lithium cyanamide (space group #43) by r²SCAN+rVV10 => magnetic moment 0.00 μ_B/atom
Cu1 La2 N1 Se2 (space group #72) by DFT (PBE) => magnetic moment 0.00 μ_B/atom
lithium strontium manganese nitride (Li3SrMnN3) (space group #148) by DFT (PBE) => magnetic moment 0.00 μ_B/atom
NaLi2In3Sn3 (space group Imm2) by r2SCAN meta-GGA => magnetic moment 0.00 μ_B/atom
cesium nickel chloride (Cs2NiCl4) (space group #139) by DFT (PBE) => magnetic moment 0.00 μ_B/atom
lanthanum yttrium iron antimonide (La3Y3FeSb2) (space group #189) by r2SCAN meta-GGA => magnetic moment 0.00 μ_B/atom
Ra-Mn-Bi compound RaMn2Bi2 (space group #139) by r²SCAN+rVV10 => magnetic moment 0.00 μ_B/atom
Mn-Os compound Mn2Os (space group #227) by DFT (PBE) => magnetic moment 0.35 μ_B/atom
antimony telluroiodide (space group #156) by r2SCAN meta-GGA => magnetic moment 0.00 μ_B/atom
scandium indium fluoride (ScInF6) (space group #148) by DFT (PBE) => magnetic moment 0.00 μ_B/atom
potassium uranium fluoride (KUF4) (space group #62) by r2SCAN meta-GGA (remark: the magnetic order is undecided) => magnetic moment 0.00 μ_B/atom
calcium lutetium aluminum oxide (CaLuAlO4) (space group #5) by r2SCAN meta-GGA => magnetic moment 0.00 μ_B/atom
magnesium beryllium oxide (MgBe2O3) (space group #36) by HSE06 hybrid DFT => magnetic moment 0.00 μ_B/atom
lithium manganese tin nitride (LiMn2SnN) (space group #123) by DFT (PBE) => magnetic moment 0.00 μ_B/atom
cesium iron titanium oxide (CsFeTiO4) (space group #216) by r2SCAN meta-GGA => magnetic moment 0.00 μ_B/atom
La-Eu-In compound LaEuIn4 (space group #194) by r2SCAN meta-GGA => magnetic moment 1.23 μ_B/atom
SrRuOF4 (space group C2/c) by r2SCAN meta-GGA => magnetic moment 0.00 μ_B/atom
Re2O5(OH) (space group Amm2) by r2SCAN meta-GGA => magnetic moment 0.00 μ_B/atom
lithium silver sulfide (LiAgS) (space group #70) by r²SCAN+rVV10 => magnetic moment 0.00 μ_B/atom
Hf-Zr compound Hf2Zr (space group #189) by r2SCAN meta-GGA => magnetic moment 0.00 μ_B/atom
potassium thallium phosphide (K6TlP3) (space group #1) by r²SCAN+rVV10 => magnetic moment 0.00 μ_B/atom
Ba3AsI3 (space group R3c) by r²SCAN+rVV10 => magnetic moment 0.00 μ_B/atom
Cu3 Li1 S4 Si1 (space group #215) by r2SCAN meta-GGA => magnetic moment 0.00 μ_B/atom
C1 O3 V1 (space group #167) by DFT (PBE) => magnetic moment 0.60 μ_B/atom